Computed values

* AlAsIn3N3 (space group P3m1, No. 156), tin dopant on an arsenic site (Sn_As), 1 in 4: GGA-PBEsol ΔE_sub 1.68 eV